Calculations on an AgCuAl(11-20) slab (P3m1) (5.6 Å thick layer) with GGA-PBEsol yield a mean distance to the nearest neighbour of 2.495 Å, a distance between the film's outermost nuclei of 4.213 Å and a shortest distance between two atoms of 2.409 Å. Calculations on a 2H-zinc(II) sulfide(11-20) slab (9.5 Å thick layer) with GGA-PBEsol yield a mean distance to the nearest neighbour of 2.277 Å, a distance between the film's outermost nuclei of 7.818 Å and a shortest distance between two atoms of 2.233 Å. Calculations on the (001) surface plane of cadmium metastannate (CdSnO3) (C2/m) (21.6 Å thick layer) with GGA-PBE yield a mean distance to the nearest neighbour of 2.083 Å, a distance between the film's outermost nuclei of 20.78 Å and a shortest distance between two atoms of 2.023 Å. With GGA-PBE, we obtain for a NbTa2O6(10-10) slab (P-3m1) (6.3 Å thick layer) a mean distance to the nearest neighbour of 1.957 Å, a distance between the film's outermost nuclei of 5.675 Å and a shortest distance between two atoms of 1.827 Å.